{"formula": "a-InGaZnO (In:Ga:Zn = 4:2:3)", "case": "Zn atom (with a share of the trapped electrons; neighbours O at 1.96, 2.02 and 2.04 Å; nearest metal In at 2.63 Å; 2.3 Å from the defect) at interstitial H (charge -1; as a hydroxyl; nearest metals Zn at 2.3 Å, Zn at 2.3 Å, Zn at 2.5 Å, In at 2.7 Å and In at 3.1 Å)", "xc": "LAK on r²SCAN geometries", "remark": "such values missed their lab check; a learned potential made the glass; it may ionize in a larger cell; metals trap two of the electrons, and in HSE06 such forms are almost never as stable as charge +1", "quadrupole coupling C_Q of ⁶⁷Zn [MHz]": 9.7, "field-gradient asymmetry η": 0.44}
{"formula": "alpha-GaN", "case": "Fe–vacancy defect pair (FeGa–VN), charge +3, spin 5/2, about C3v symmetry, nucleus: Ga with 4 N at 1.93 to 1.95 Å, 5.0 Å from the atom with the most spin, mean of 3 alike", "xc": "r²SCAN on HSE06 geometries", "quadrupole coupling eQVzz/h of ⁶⁹Ga [MHz]": -7.91, "net spin on the atom (in its Voronoi cell) [electrons]": 0.001}
{"formula": "bare a-InGaZnO4", "case": "C atom (in CF; bonded to F, and to O and Ga of the surface) of reacted CF2 (split into CF (on Ga and O) and F (on Ga and Zn)), adsorbate coverage of 0.86 per nm²", "xc": "r²SCAN ΔSCF on r²SCAN+rVV10 geometries", "remark": "its lab check passed, but had no case like this; one small patch, and a learned potential made the glass; other products may be lower; less sure, as electrons probably drifted into a level that the hole pulls down", "core-level C 1s binding energy (from the vacuum level of the adsorbate-free surface, calibrated to one measured line) [eV]": 295.04}
{"formula": "non-crystalline Si3N4 with 4.3 surface NH2 and 4.3 surface NH per square nanometer", "case": "Mo(CO)6 adsorbed on a full inhibitor layer of butanoic acid (bound by nPrCOOH + NH2* → C4H7O2* + NH3; 4.3 per nm²), cell footprint 1.16 nm²", "xc": "ωB97M-V//r²SCAN+rVV10", "remark": "not checked against measurements; one patch of a glass that a learned potential made; the slab has a lower form", "molecular adsorption energy (negative if bound) [eV]": -0.58}
{"formula": "wurtzite Al0.67Sc0.33N with Ca on 8.33% of the cation sites and Hf on 8.33% of the cation sites", "case": "stress-free, one quasi-random Al24Sc16Hf4Ca4N48 cell", "xc": "LDA", "remark": "not checked against measurements", "lattice constant a [Å]": 3.402, "lattice constant c [Å]": 4.727}
{"formula": "cubic Al", "sg": "Fm-3m, no. 225", "case": "cleavage through a sheet of Re on Al sites in the (111) plane, 3.63 Re atoms/nm² (1 per 4 primitive surface cells), charge-neutral supercell, cleaved between atomic layers 2.30 Å apart", "xc": "PBEsol on rescaled r²SCAN geometries", "remark": "not checked against measurements", "change in the rigid work of separation per Re atom (from the pure crystal's) [eV]": 1.00, "peak traction (in rigid separation, estimated at r2SCAN's peak opening) [GPa]": 16.6, "relative change in the peak traction (from the pure crystal's, estimated at r2SCAN's peak opening) [%]": 36.4}
{"formula": "FeI2(CO)⁺ (isomerized) + CO + 2e⁻ channel in electron-impact ionization of gas-phase FeI2(CO)2", "xc": "PBE0-D3(BJ)//ωB97X-D3(BJ)", "remark": "not checked against measurements; a ground state's spin is unsure", "thermochemical threshold energy at 0 K [eV]": 9.52}
{"formula": "W(110) (clean surface)", "case": "reaction [CH3O3S]* + HfCl4 → Cl* + [CH3O3S]HfCl3* at a full inhibitor layer of methanesulfonic acid (bound by MeSO3H → CH3SO3* + ½ H2; 6.1 per nm²), less one molecule per cell,, supercell area 1.48 nm², p_gas = 10 Pa", "xc": "transition-state theory on rev-vdW-DF2//r²SCAN+rVV10", "remark": "not checked against measurements; an unconfirmed saddle; the product can fall back, so it assumes a further step that takes 1 s; with estimated vibrations", "log10 of the net rate per site in s⁻¹, ignoring competing reactions (150 °C)": -9.7, "log10 of the net rate per site in s⁻¹, ignoring competing reactions (250 °C)": -10.5, "log10 of the net rate per site in s⁻¹, ignoring competing reactions (350 °C)": -11.1}
{"formula": "CHCCH* → CHC* + CH* step on the Si-terminated IrSi(011) surface, indexed with b < a < c", "xc": "harmonic transition-state theory on RPBE//rev-vdW-DF2", "log10 of the forward rate constant in s⁻¹ (200 °C)": -6.3, "log10 of the forward rate constant in s⁻¹ (300 °C)": -2.8, "log10 of the forward rate constant in s⁻¹ (400 °C)": -0.3, "log10 of the backward rate constant in s⁻¹ (300 °C, per site at unit coverages)": 5.2}
{"formula": "reactant complex (RC) for SiCl3(CH2CH2CH3) + Si(OH)2(OSiH3)2 → Si(OH)(OSiH3)2(OSiCl2(CH2CH2CH3)) + HCl (gas phase)", "case": "singlet; second reactant: a molecular model of a geminal silanol; surface modeled: silica", "xc": "ωB97M-V//ωB97X-D3(BJ)", "remark": "not checked against measurements", "enthalpy at 298 K relative to the separated reactants [kJ/mol]": -25.1}
{"formula": "t-ZrO2 (space group P42/nmc) co-doped with 3.12% Gd and 3.12% Ga on cation sites plus 1.56% compensating V_O per O site", "case": "cell and ions relaxed to zero stress, single Zr30GdGaO63 SQS cell", "xc": "r²SCAN+rVV10", "remark": "not checked against measurements", "Hill bulk modulus [GPa]": 191, "Hill shear modulus [GPa]": 73}
{"formula": "diamond cubic Si", "sg": "Fd-3m", "case": "C on Si's site next to Sb on Si's site, charge -1, atom: C with 3 Si at 1.87 to 1.89 Å, part of the defect", "xc": "PBEsol ΔSCF on r²SCAN geometries", "remark": "such values missed their lab check; one k-point can split like atoms by about 0.3 eV", "core-level C 1s binding-energy shift (relative to C on Si's site at charge 0) [eV]": -1.86}